Calculated properties

Task: estimate the r²SCAN+rVV10 result for non-crystalline ITO (In:Sn = 72:28) (remark: a learned potential made the glass).
Answer: mass density 6.832 g/cm³, E-modulus 121 GPa, average cation coordination number 5.78, average bond length d_avg 2.138 angstrom and energy of formation -1.78 eV per atom

Task: estimate the r²SCAN+rVV10 result for non-crystalline IZO (Zn:In = 56:44) (remark: a learned potential made the glass).
Answer: mass density 6.233 g/cm³, E-modulus 98.7 GPa, average cation coordination number 4.78, average bond length d_avg 2.074 angstrom and energy of formation -1.64 eV per atom

Task: estimate the r²SCAN+rVV10 result for non-crystalline Sn-Ga-Zn-Al-O (cation ratio Sn:Ga:Zn:Al = 40:26:21:13) (remark: a learned potential made the glass).
Answer: mass density 5.692 g/cm³, E-modulus 123 GPa, average cation coordination number 5.08, average bond length d_avg 1.981 angstrom and energy of formation -1.96 eV per atom

Task: estimate the r2SCAN meta-GGA result for non-crystalline germanium-antimony-selenium-sulfur (37 at.% Ge, 7 at.% Sb, 13 at.% Se and 43 at.% S) (remark: a learned potential made the glass).
Answer: εs 14.5